Mg2Co3Ga (space group R-3m), under biaxial strain of -2% in the (0001) plane | DFT-r2SCAN | minimum optical phonon frequency ω_min at the Γ point (imaginary modes negative): 147.9 1/cm
Pd5Ag3 (space group Cmmm) | EAM (force field) | minimum optical phonon frequency ω_min at the Γ point (imaginary modes negative): 79.34 1/cm
CdHfO3 (space group R-3) | PET-OMAD-S (machine-learned potential) | minimum optical phonon frequency ω_min at the Γ point (imaginary modes negative): 98.41 1/cm
NaGaAs (space group C2/m), -2% biaxial strain in the (001) plane | PET-OMat-S (machine-learned potential) | minimum optical phonon frequency ω_min at the Γ point (imaginary modes negative): 76.81 1/cm
Ir3Cu (space group P4/mmm) | SevenNet-0 (machine-learned potential) | minimum optical phonon frequency ω_min at the Γ point (imaginary modes negative): 56.15 1/cm
BaPd2P4 (space group I4/mmm) | PET-OMat-S (machine-learned potential) | minimum optical phonon frequency ω_min at the Γ point (imaginary modes negative): 84.27 1/cm
Sn3Pb5O12 (space group P1), +1% biaxial strain in the (001) plane, other dimensions held | DFT-PBEsol | minimum optical phonon frequency ω_min at the Γ point (imaginary modes negative): 40.35 1/cm
BeZn4S4Te (space group R3m) | DFT-PBEsol | minimum optical phonon frequency ω_min at the Γ point (imaginary modes negative): 36.24 1/cm
SnGe5 (space group P63mc) | DFT-PBEsol (remark: metallic, and in good metals electrons carry most of the heat; the lattice part leaves out scattering by electrons, so may be too high) | minimum optical phonon frequency ω_min at the Γ point (imaginary modes negative): 31.45 1/cm | Tr(κ_L)/3 at room temperature: 20.18 W/m-K | κ_L (⊥ c, 300 K): 23.43 W/m-K | phonon thermal conductivity along the c-axis at room temperature: 13.70 W/m-K | direction-averaged lattice contribution to the thermal conductivity at room temperature with every element isotopically pure: 22.01 W/m-K
BaPdP (space group P6_3/mmc) | WC | minimum optical phonon frequency ω_min at the Γ point (imaginary modes negative): 68.33 1/cm
famatinite Cu3SbS4, under biaxial strain of +0.8% in the (100) plane | DFT-PBEsol | minimum optical phonon frequency ω_min at the Γ point (imaginary modes negative): 75.48 1/cm
Lu2RuNi3 (space group R-3m) | DFT-HSE06 | minimum optical phonon frequency ω_min at the Γ point (imaginary modes negative): 94.12 1/cm
Hg2Cd2SeTe3 (space group Fmm2) | optPBE-vdW | minimum optical phonon frequency ω_min at the Γ point (imaginary modes negative): 17.14 1/cm
LaSc3S4 (space group Pm-3m), under biaxial strain of -0.75% in the (001) plane | MACE-MPA-0 (machine-learned potential) | minimum optical phonon frequency ω_min at the Γ point (imaginary modes negative): 64.37 1/cm
fluorite-type NiSi2 | DFT-r2SCAN | minimum optical phonon frequency ω_min at the Γ point (imaginary modes negative): 318.1 1/cm | dimensionless electron–phonon coupling λ_el-ph: 0.274 | electron mean free path at room temperature: 13.82 nm
MgHg4Se5 (space group I-4) | DFT-PBEsol | minimum optical phonon frequency ω_min at the Γ point (imaginary modes negative): 23.34 1/cm